| Compound | Case | Functional | Remark | Result |
|---|---|---|---|---|
| β-phase Si3N4 (0001) surface with areal densities of 6.0 NH2/nm² and 6.0 NH/nm² | gain peak (mostly the N-H stretch of weakly hydrogen-bonded NH bonded to two Si) in the infrared difference spectrum (after less before, reacting groups only, field normal to the surface, 20 cm-1 line width) of the step N-H* + HfCl4 → N-HfCl3* + HCl, cell area 1.5 nm² | r2SCAN+rVV10 | such values missed their lab check in r2SCAN+rVV10; the product may have lower forms | ν̃_harm 3492 cm-1 |
| hydroxylated m-HfO2(-111) (2.3 terminal OH and 2.3 μ-OH per nm²) | band of the bend of OH bonded to Hf and Zr (mixed with the Zr-O stretch of OH bonded to Hf and Zr; symmetric Hf-O stretch of OH bonded to two Hf; the lower in wavenumber of 2 such; one mode per cell) at the reacting site after the step O-H* + ZrCl4 → O-ZrCl3* + HCl, cell area 1.3 nm² | rev-vdW-DF2 | such values missed their lab check in r2SCAN+rVV10; the product may have lower forms; less sure, as it couples to atoms that were held | ν̃_harm 473 cm-1 |
| SiO2(101) (α-cristobalite, 4.9 single silanols/nm²) | band of the antisymmetric W-F stretch of F bonded to W (the lower in wavenumber of 2 such; one mode per cell) at the reacting site after the step O-SiMe3* + WF6 → O-WF5* + SiMe3F (earlier: SiMe3(NMe2) binds at O-H and loses NMe2 as HNMe2), cell area 1.6 nm² | DFT-PBEsol | such values missed their lab check in r2SCAN+rVV10; the product may have lower forms | ν̃_harm 605 cm-1 |
| 4H-silicon carbide | complex formed by a substitutional B impurity at the Si site and a substitutional Sc impurity at the Si site, 4H polytype, charge -1, Cs symmetry, local vibrational mode: the 2nd highest of 4, mostly of atoms other than the defect's B, in a phonon gap | PBEsol at r2SCAN's lattice | its lab check passed, but had no case like this | ν_harm 685 cm-1 |
| pristine Co(0001) slab | band of the symmetric Co-Mo stretch of Mo bonded to three Cl, five Co and O (mixed with the motion of the slab's own bonds; one mode per cell) at the reacting site after the step MoOCl4 → MoOCl3* + Cl*, cell area 0.8 nm² | r2SCAN+rVV10 | such values missed their lab check in r2SCAN+rVV10; the product may have lower forms; less sure, as it couples to atoms that were held | ν̃_harm 309 cm-1 |
| pristine Ru(0001) slab | band of the rock of CH3 bonded to C (2 modes per cell) at the reacting site before the step Et* → CH2=CH2* + H* (earlier: Et is adsorbed alone), cell area 1.0 nm² | DFT-PBEsol | such values missed their lab check in r2SCAN+rVV10 | harmonic freq. (intensity-weighted avg.) 980 cm-1 |
| GaAs (gallium arsenide) | complex formed by a substitutional C impurity at the As site and a substitutional Te impurity at the As site, charge 0, Cs symmetry, local vibrational mode: the 3rd highest of 3, mainly a stretch of Ga-C | PBEsol at r2SCAN's lattice | - | harmonic frequency calculated in the 64-atom host supercell with one k-point 543 cm-1 |
| amorphous InGaZnO4 with 6.9 OH per nm² | band of the bend of OH bonded to In and Zr (the lower in wavenumber of 2 such; one mode per cell) at the reacting site before the step O-ZrCl3* + H2O → O-ZrCl2(OH)* + HCl (earlier: ZrCl4 binds at O-H and loses Cl as HCl), 1.2 nm² cell | DFT-PBEsol | such values missed their lab check in r2SCAN+rVV10; one small patch, and a learned potential made the glass; other bonds also changed, which the equation doesn't show | ν̃_harm 1096 cm-1 |